Calculations on an In atom (bonded to 6 O at 2.02 to 2.60 Å) in amorphous In-Ga-O with In:Ga = 3:1 (defect-free, quenched sample 7) with HSE06 on r²SCAN geometries (remark: such values missed their lab check, which had only other elements; a learned potential made the glass) yield a ¹¹⁵In NQCC (C_Q) of 365 MHz. Experimentally, Ge (Fd-3m) has a defect level below the conduction band of 0.3 eV (for S, donor (+/0), substitutional). Calculations on S on Ge's site in diamond-cubic Ge (Fd-3m) (in its lowest form at each charge) with r2SCAN yield a charge-state transition level (1+/0) referenced to the VBM of 0.36 eV, a linear pressure coefficient of ε(+1/0) − E_VBM of -18 meV/GPa and a ∂(E_CBM − ε(+1/0))/∂P of 64 meV/GPa. With PBEsol ΔSCF on r²SCAN+rVV10 geometries, we obtain for a Cl atom (bonded to Hf, and to Mo of the surface) of intact adsorbed HfCp2Cl2 on Mo(110), with half a layer of O in threefold hollows (2×1) (coverage 0.89 per nm²) (remark: its lab check passed, but had no case like this) a Cl 2p3/2 core-level binding energy (CLBE, Fermi-level reference, aligned to one measured peak) of 198.83 eV. Calculations on an O atom (bonded to 1 Ga and 3 Zn; 2.89 Å from the defect) at interstitial H (charge -1; as a hydroxyl; nearest metals Ga at 2.4 Å, Ga at 2.6 Å, Zn at 2.6 Å, Zn at 2.8 Å and Zn at 3.0 Å) in amorphous Ga-Zn-O with Ga:Zn = 1:2 with LAK on r²SCAN geometries (remark: such values missed their lab check; a learned potential made the glass; metals trap two of the electrons, and in HSE06 such forms are almost never as stable as charge +1) yield a ¹⁷O quadrupolar coupling constant C_Q of 1.51 MHz.